1. InAl5As6 (C2), (100) surface, 12.2 Å film: HSE calculated smallest direct gap 1.747 eV
2. Fe3 O3 S2 Sr2 (No. 55), Cl-on-S substitution (ClS), on 1 of 8 sublattice sites: GGA-PBEsol density of states within about 0.4 eV of the Fermi level 0.520 states/eV per atom, spin polarisation near the Fermi level -51.56 %, net spin moment of the cell 42.77 μB, largest spin moment on one atom 3.138 μB
3. Ag3 C6 Cd1 K1 N6 (No. 149), neutral vacancy on the Ag sublattice (VAg), 34-atom supercell: GGA-PBEsol net spin moment of the cell 1 μB, largest spin moment on one atom 0.174 μB
4. magnesium cadmium zinc telluride Mg2CdZn2Te5 (No. 119), (1 0 0) facet, film thickness 8.9 Å: r²SCAN+D3(BJ)-ATM+SOC (remark: doubtful: it includes the strain energy of another functional's geometry) surface energy 0.4 J/m²
5. TaNb8 (I4/mmm), neutral N interstitial, 27-atom cell, Ta-rich: PET-MAD-S 1.6 (machine-learned potential) formation energy -2.8 eV
6. Ru2NiAl2 (I4mm), (110) surface, 4.2 Å film: r²SCAN surface energy 2.2 J/m²
7. CeNi9Si2 (I41/amd), Pt substituting for Ni (12-fold site), 1 in 18: r²SCAN+rVV10 density of states within about 0.4 eV of the Fermi level 1.120 states/eV per atom
8. As1 Se3 Y4 (No. 221), Gd-on-Y substitution (GdY) (next to 2 As and 4 Se), on 1 of 16 sublattice sites: AM05+U+SOC density of states within about 0.4 eV of the Fermi level 0.434 states/eV per atom, net spin moment of the cell 7.154 μB, largest spin moment on one atom 6.892 μB, largest orbital moment on one atom, in size 0.003 μB
9. Fr2WOCl5 (I4mm), F substituting for O, 1 in 4: r²SCAN density of states within about 0.4 eV of the Fermi level 0.439 states/eV per atom
10. intermetallic FePtMn6 (No. 187): GGA-PBEsol formation energy -0.1 eV per atom
11. lithium niobium oxide Li3NbO4 (No. 217), Mo-on-Nb substitution (MoNb), on 1 of 4 sublattice sites: HSE (remark: doubtful: it includes the strain energy of another functional's geometry) substitution energy 3.8 eV
12. intermetallic Pd2Sn (No. 62), Li-on-Sn substitution (LiSn), on 1 of 8 sublattice sites: r²SCAN density of states within about 0.4 eV of the Fermi level 0.298 states/eV per atom
13. thorium thallium fluoride ThTl2F6 (No. 189): r²SCAN lattice constant a 6.866 Å, lattice constant c 3.844 Å
14. Ag2ZnSnTe4 (I-42m), Cd substituting for Zn, 1 in 4: HSE calculated widest gap near the Fermi level 0.440 eV, calculated gap between filled and empty levels 0.440 eV
15. cesium magnesium thallium telluride CsMgTlTe2 (No. 12), (0 1 0) facet, film thickness 4.7 Å: HSEsol calculated band gap 2.8 eV
16. intermetallic MgLaPt (No. 129): MACE-MPA-0 (machine-learned potential) lowest optical phonon at the zone centre (negative if imaginary) 55.43 cm⁻¹
17. intermetallic FePt4Pd (No. 123), (1 1 0) facet, film thickness 5.8 Å: vdW-DF2 work function 5.3 eV
18. intermetallic LaPd2Ga (No. 166), (11-20) facet, film thickness 4.4 Å: rev-vdW-DF2 (remark: doubtful: it includes the strain energy of another functional's geometry) surface energy 1.2 J/m²
19. MnPdPt4 (C2/m): PBEsol+SOC (remark: not the ground state) density of states within about 0.4 eV of the Fermi level 1.133 states/eV per atom, largest spin moment on one atom 3.698 μB, largest orbital moment on one atom, in size 0.044 μB
20. C15 LuRh2 (Fd-3m), neutral Lu-on-Rh antisite, 24-atom cell: r²SCAN density of states within about 0.4 eV of the Fermi level 0.746 states/eV per atom
21. strontium ruthenium germanide SrRuGe3 (No. 107), Os-on-Ru substitution (OsRu), on 1 of 5 sublattice sites: GGA-PBEsol substitution energy 0.6 eV
22. iridium boride IrB3 (No. 187), (11-20) facet, film thickness 5.8 Å: PET-OMAD-S (machine-learned potential) surface energy 2.2 J/m²
23. B2 Ga1 P3 (No. 8), neutral vacancy on the P sublattice (VP) (site 1 of 6), 24-atom cell, chemical potentials of the pure elements: SevenNet-0+D3(BJ) (machine-learned potential) (remark: doubtful: the cell, or its vacuum, may be too small for this result) formation energy 3.8 eV
24. Zr8C3N5 (Cm), neutral Zr vacancy (site 3 of 8), 48-atom cell, from the pure elements: HSE (remark: doubtful: it includes the strain energy of another functional's geometry) formation energy 5.6 eV
25. intermetallic Ti6Ni7Al16 (No. 225): BEEF-vdW formation energy -0.6 eV per atom
26. Mg3Y2Si3N8 (Pm), Sn substituting for Si (site 2 of 2), 1 in 6: r²SCAN lattice constant a 4.936 Å, lattice constant b 6.580 Å, lattice constant c 6.181 Å, mean distance from the doped site to its 4 nearest neighbours 2.037 Å, change in volume per atom 3.713 %
27. FePdNi4 (C2/m), (100) surface, 11.3 Å film: GGA-PBEsol density of states within about 0.2 eV of the Fermi level 1.108 states/eV per atom, spin polarisation near the Fermi level -68.54 %, largest spin moment on one atom 2.845 μB
28. As4 Ga1 In4 Sb1 (No. 8), (0 1 0) facet, film thickness 4.3 Å: HSE electron affinity 3.4 eV
29. intermetallic Ni8Al (No. 139), neutral vacancy on the Ni sublattice (VNi) (next to 2 Al and 10 Ni), 27-atom supercell: HISS net spin moment of the cell 17.35 μB, largest spin moment on one atom 0.929 μB
30. intermetallic Au5Ag (No. 123), neutral vacancy on the Au sublattice (VAu) (site 2 of 3), silver-rich, 24 atoms/cell: LDA (remark: doubtful: it includes the strain energy of another functional's geometry) formation energy 1.0 eV
31. Ag3 Hf3 Hg1 Mg2 Ti3 (No. 35): HISS+SOC volume 19 Å³ per atom
32. LaYGaAl (F-43m), Zn substituting for Al, 1 in 16: r²SCAN+SOC density of states within about 0.4 eV of the Fermi level 0.445 states/eV per atom